When HgZn4S3Se2 (Imm2) (+2.4% biaxial strain in the (100) plane, other dimensions held) is calculated with DFT (PBEsol), the energy relative to the unstrained cell is 11.28 meV/atom and the mean in-plane stress, positive in tension is 3.487 GPa.
When rhombohedral CdMgO₆Sn₂ (R3) is calculated with DD-RSH-CAM, the calculated band gap is 4.71 eV.